ScHfZr2N (P2/m) by mBEEF => density of states within about 0.4 eV of the Fermi level 0.873 states/eV per atom
ordered Hf0.5Ti0.5F3 (Fm-3m), O_F, doped with 4.17% oxygen by r²SCAN (remark: doubtful: the run may have ended in a false, metastable or unconverged electronic or spin state) => density of states within about 0.4 eV of the Fermi level 0.266 states/eV per atom, spin polarisation near the Fermi level 99.51 %
La3NiIn5 (P31m) by HSE06 => density of states within about 0.4 eV of the Fermi level 0.375 states/eV per atom
BaLaO (P4/nmm) by GAM => density of states within about 0.4 eV of the Fermi level 1.389 states/eV per atom
Zr8N2O (C2/m), neutral Zr vacancy (12-fold site), 33-atom cell by HSE06 => density of states within about 0.4 eV of the Fermi level 0.448 states/eV per atom
Mg4Pt2PdAg (R-3m) by r²SCAN => density of states within about 0.4 eV of the Fermi level 0.314 states/eV per atom
InCr4CoSe8 (I-4m2) by PBEsol => density of states within about 0.4 eV of the Fermi level 0.432 states/eV per atom, spin polarisation near the Fermi level 75.14 %, largest spin moment on one atom 2.870 μB
Co3Al3Si4 (Im-3m), Sn substituting for Al, 1 in 12 by LDA => density of states within about 0.4 eV of the Fermi level 0.293 states/eV per atom
Zr10AlSn5 (Amm2), pair in the far arrangement by r2SCAN+SOC => density of states within about 0.4 eV of the Fermi level 0.566 states/eV per atom
Ir3Pt (C2/m), Ag_Pt, 1 out of 9 by r²SCAN => density of states within about 0.4 eV of the Fermi level 1.006 states/eV per atom
CaLa2In (P4/mmm), La_In[0], supercell of 32 atoms by PBEsol => density of states within about 0.4 eV of the Fermi level 1.214 states/eV per atom
ordered Ba0.5Sr0.5Ge (Pmc21) by PBEsol => density of states within about 0.4 eV of the Fermi level 0.451 states/eV per atom
ordered Ni5SiSe0.5S1.5 (Amm2) by r2SCAN+D3(BJ) => density of states within about 0.4 eV of the Fermi level 0.544 states/eV per atom, energy of mixing from Ni5SiSe2 and Ni5SiS2 in the I4/mmm structure -0.608 meV/atom
ordered Hf2In0.5Ga0.5N (P-6m2), O_N, 1 out of 8 by MGGAC => density of states within about 0.4 eV of the Fermi level 0.326 states/eV per atom
Y4SbAsSe2 (P2/m) by r2SCAN+SOC => density of states within about 0.4 eV of the Fermi level 0.357 states/eV per atom
Ag8Cu (P-3m1), neutral Cu-on-Ag antisite (site 4 of 4), 36-atom cell by optPBE-vdW => density of states within about 0.4 eV of the Fermi level 0.266 states/eV per atom